Ta4Cr2O13 (C2/m) / r2SCAN+U / net moment 0.0 μB/atom
SnBi4Te7 (P-3m1) / rev-vdW-DF2 / net moment 0.0 μB/atom
GaNbTiC (R-3m) / r²SCAN / net moment 0.0 μB/atom
Tl5Pd10Sr2Rb3 (C2/m) / r²SCAN / net moment 0.0 μB/atom
SrSb2O4 (C2) / r2SCAN+rVV10 / net moment 0.0 μB/atom
Lu3GaO6 (Cmc21) / DFT-LDA / net moment 0.0 μB/atom
TlCrF3 (P21/c) / r2SCAN+U / net moment 0.0 μB/atom
Sr2Ir3Al (P63/mmc) / r²SCAN / net moment 0.0 μB/atom
Ni3LiO4 (Immm) / r²SCAN / net moment 0.1 μB/atom
Gd2NHCl2 (P-4m2) / GGA-PBE / net moment 0.0 μB/atom
Zn2B2O5 (P-1) / r²SCAN / net moment 0.0 μB/atom
Ir2MoB2 (P63/mmc) / r²SCAN / net moment 0.0 μB/atom
Re2NaO7 (I4/mmm) / r²SCAN / net moment 0.0 μB/atom
ULi4O5 (I4/m) / r2SCAN+U / net moment 0.0 μB/atom
NiHoGe3 (Cmmm) / r²SCAN (remark: 4f moments left out) / net moment 0.0 μB/atom
tetrafluorophosphorane (Cmcm) / r2SCAN+D4 / net moment 0.0 μB/atom
FeBr2·2H2O (Cm) / r2SCAN+U+rVV10 / net moment 0.0 μB/atom
Ba3Hf2O7 (I4/mmm) / HSE06+D3 / net moment 0.0 μB/atom
CoNpSi2 (Cmcm) / r²SCAN / net moment 0.0 μB/atom
TcVF6 (R-3) / HSE / net moment 0.0 μB/atom
AlFe3NbTi (P63mc) / r²SCAN / net moment 0.7 μB/atom
UBa2TlO6 (Fm-3m) / r2SCAN+U / net moment 0.0 μB/atom
ordered Hf0.5Zr0.5O2 (R-3m) / r²SCAN / net moment 0.0 μB/atom
FeSi-type chromium monosilicide / r²SCAN / net moment 0.0 μB/atom